Calculated properties

According to DFT (PBEsol), a free-standing 1.19 nm thick (0001) film of Co (P63/mmc) (6 atomic layers, with 9.6 Cl atoms/nm² adsorbed in an ordered layer on the top face, 300 K, current along [11-20], by projection on atomic spheres) (remark: the adsorbed atoms are so close that they probably repel and overlap) has a fraction of the ballistic conductance carried by layer 6 from the top of 18.7 %.
According to r2SCAN meta-GGA, a free-standing 2.96 nm thick (101) film of Al3Hf (I4/mmm) (D022 structure, 33 atomic layers, both faces Al-terminated and cut 0.90 Å above the next Al layer, 300 K, current along [010], by projection on atomic spheres) (remark: partly reconstructed from the ideal cut) has a G_layer/G_total (ballistic, layer 1 from the top, Al) of 2.1 %, a G_layer/G_total (ballistic, layer 2 from the top, Al) of 0.9 %, a G_layer/G_total (ballistic, layer 3 from the top, Hf) of 9.1 %, a G_layer/G_total (ballistic, layer 4 from the top, Al) of 1.0 %, a G_layer/G_total (ballistic, layer 5 from the top, Al) of 1.1 % and a G_layer/G_total (ballistic, layer 6 from the top, Al) of 0.7 %.
At the r2SCAN meta-GGA level, a free-standing 3.11 nm thick (10-10) film of Re (P63/mmc) (26 atomic planes, top and bottom Re-terminated, each 0.80 Å from the next plane inward as cut, 300 K, [1-210] transport direction, from projections on atom-centered spheres) shows a fraction of the ballistic conductance carried by layer 25 from the top of 4.2 % and a fraction of the ballistic conductance carried by layer 26 from the top of 5.9 %.
At the r2SCAN meta-GGA level, a free-standing 0.87 nm thick (111) film of TiSi2 (Fddd) (with a the shortest axis and c the longest, 14 atomic layers, both faces Si-terminated and cut 0.28 Å above the next Si layer, with 4.4 F atoms/nm² adsorbed in an ordered layer on the top face, 300 K, current along [1-10], by projection on atomic spheres) shows a G_layer/G_total (ballistic, layer 6 from the top, Si) of 1.7 %, a G_layer/G_total (ballistic, layer 7 from the top, Si) of 1.8 %, a G_layer/G_total (ballistic, layer 8 from the top, Si) of 2.0 %, a G_layer/G_total (ballistic, layer 9 from the top, Si) of 1.8 %, a G_layer/G_total (ballistic, layer 10 from the top, Ti) of 19.8 % and a G_layer/G_total (ballistic, layer 11 from the top, Ti) of 22.0 %.
At the r2SCAN meta-GGA level, a free-standing 1.5 nm thick (100) film of Nb3Al (Pm-3n) (11 atomic layers, both faces Al/Nb-terminated, 300 K, current along the less conductive in-plane <100> axis, by projection on atomic spheres) (remark: magnetic here, unlike the bulk, perhaps spuriously; functionals differ widely on its moments) shows a layer-resolved ballistic conductance fraction (layer 7 from the top, mixed Al–Nb plane) of 13.8 %, a G_layer/G_total (ballistic, layer 8 from the top, Nb) of 7.1 %, a layer-resolved ballistic conductance fraction (layer 9 from the top, mixed Al–Nb plane) of 9.4 %, a G_layer/G_total (ballistic, layer 10 from the top, Nb) of 4.7 % and a layer-resolved ballistic conductance fraction (layer 11 from the top, mixed Al–Nb plane) of 11.4 %.